DFT results

We ran r2SCAN+rVV10 on the etch step (*O)Si(OH)3 + H3PO4(g) → *OH + Si(OH)3(OPO(OH)2)(g) (H3PO4 breaking the last Si-O back bond; once the site has reacted with 1 H2O) on hydroxylated (0001) surface of α-quartz SiO₂ with 9.7 geminal Si-OH groups per nm² (cell area 1.44 nm²) and found that its highest occupied level of the slab (after the step, with any gaseous product gone, relative to vacuum) is -8.13 eV, its lowest unoccupied level of the slab (after the step, with any gaseous product gone, relative to vacuum) is -1.90 eV and its change in the cell's outward dipole (after the step, with any gaseous product gone, from the surface before the step) is -0.20 e Å.

We ran r2SCAN+rVV10 on the etch step (*Si)(*SiH)2SiH + HF(g) + H2O(g) → (*SiH)2SiHF + *SiH + H2O(g) (HF breaking the Si-Si back bond, with H2O as the proton's relay) on Si(110), with one H on each top Si atom (1.25 nm² cell) (remark: its k-points omit Γ, so the gap may be too wide) and found that its highest occupied level of the slab (before the step, relative to vacuum) is -5.31 eV, its lowest unoccupied level of the slab (before the step, relative to vacuum) is -3.23 eV, its highest occupied level of the slab (after the step, with any gaseous product gone, relative to vacuum) is -5.45 eV and its lowest unoccupied level of the slab (after the step, with any gaseous product gone, relative to vacuum) is -3.34 eV.

We ran r2SCAN+rVV10 on the reaction N-SiH2Cl* + NH2 → N-SiHCl* + NH3 (hydrogen abstraction by a radical; following N-H* + SiH2Cl2 → N-SiH2Cl* + HCl; the grafted Si is bonded to one NH of the surface) on (0001)-oriented beta-Si₃N₄ with surface concentrations of 6.0 NH₂/nm2 and 6.0 NH/nm2 (cell area 1.50 nm²) and found that its highest occupied level of the slab (before the step, relative to vacuum) is -4.70 eV, its lowest unoccupied level of the slab (before the step, relative to vacuum) is -0.74 eV and its change in the cell's outward dipole (at the transition state, from the surface before the step) is 0.18 e Å.